When rhombohedral Eu1 N2 V1 (R-3m) is calculated with GGA-PBE, the bulk modulus B is 192 GPa. When orthorhombic Ba1 Zn5 (Cmcm) is calculated with r2SCAN meta-GGA, the bulk modulus B is 57 GPa. We ran GGA-PBE on orthorhombic Co1 La1 Zn2 (Cmcm) and found that its bulk modulus B is 72 GPa. When delafossite AgCoO2 (R-3m) is calculated with r2SCAN meta-GGA, the bulk modulus B is 188 GPa. We ran r2SCAN meta-GGA on tetragonal Ge2 K1 Ni2 (I4/mmm) and found that its bulk modulus B is 30 GPa. We ran r2SCAN+rVV10 on TlBiTe2 (R-3m) and found that its bulk modulus B is 35 GPa. We ran r2SCAN+U on monoclinic Al1 Co1 O3 (P21/c) and found that its bulk modulus B is 264 GPa. When monoclinic Al3 Re2 Si1 (C2) (no spin) is calculated with r2SCAN meta-GGA, the bulk modulus B is 211 GPa. We ran GGA-PBE on monoclinic Sm1 Zn4 (C2/m) and found that its bulk modulus B is 72 GPa. When CoMnO3(OH) (P21/m) is calculated with r2SCAN meta-GGA, the bulk modulus B is 216 GPa. When triclinic Cl4 F1 Pa1 (P-1) is calculated with r2SCAN+rVV10, the bulk modulus B is 11 GPa. When tetragonal Bi1 Na1 O6 Ti2 (P4mm) is calculated with r2SCAN+rVV10, the bulk modulus B is 86 GPa. When cubic In1 Mg1 Sc2 (Fm-3m) is calculated with r2SCAN meta-GGA, the bulk modulus B is 65 GPa. When Sr2YTaO6 (C2/m) (no spin) is calculated with r2SCAN meta-GGA, the bulk modulus B is 150 GPa. When orthorhombic B2 H3 Nb3 (Pmmn) is calculated with r2SCAN meta-GGA, the bulk modulus B is 225 GPa. We ran r2SCAN+U on Fe3O(TeO3)3Cl (P21/c) and found that its bulk modulus B is 68 GPa. When tetragonal Sb1 Te1 Y1 (P4/nmm) is calculated with r2SCAN meta-GGA, the bulk modulus B is 64 GPa. We ran r2SCAN meta-GGA on tetragonal As1 Ru4 Ti3 (P4/mmm) and found that its bulk modulus B is 231 GPa. When hexagonal B1 Ir2 Y1 (P6222) is calculated with GGA-PBE, the bulk modulus B is 190 GPa. When monoclinic Be1 Fe2 O12 Te4 (Cc) is calculated with r2SCAN+U, the bulk modulus B is 35 GPa. We ran GGA-PBE on orthorhombic Al3 B10 Li2 (Cmmm) and found that its bulk modulus B is 168 GPa. When HfNbIr4B4 (P1) is calculated with r2SCAN meta-GGA, the bulk modulus B is 286 GPa. When CsPtAg (P63/mmc) is calculated with r2SCAN meta-GGA, the bulk modulus B is 35 GPa. We ran r2SCAN meta-GGA on orthorhombic Lu1 Ni1 Si3 (Cmmm) and found that its bulk modulus B is 133 GPa. When Y3FeAl3Ge2 (P-62m) is calculated with r2SCAN meta-GGA, the bulk modulus B is 90 GPa. We ran r2SCAN meta-GGA on orthorhombic Ni2 P1 Pd1 (Cmcm) and found that its bulk modulus B is 202 GPa. When rhombohedral C1 Gd2 Th3 (R-3m) is calculated with r2SCAN meta-GGA, the bulk modulus B is 45 GPa. We ran r2SCAN meta-GGA on rhombohedral Ag1 Au4 In1 Y2 (R-3m) and found that its bulk modulus B is 101 GPa. When orthorhombic Ni3 Ta2 (Immm) is calculated with r2SCAN meta-GGA, the bulk modulus B is 223 GPa. We ran r2SCAN meta-GGA on hexagonal B1 Ge2 Ti3 V3 (P-62m) (no spin) and found that its bulk modulus B is 171 GPa. We ran r2SCAN meta-GGA on monoclinic Ni1 Sc2 Si2 (C2/m) and found that its bulk modulus B is 125 GPa. We ran r2SCAN meta-GGA on hexagonal Hf5 Si3 (P63/mcm) and found that its bulk modulus B is 147 GPa.